Calculations on Sr2IrZn7 (P-4m2) with HSE06 yield a DOS within ~0.4 eV of EF of 0.377 states/eV per atom.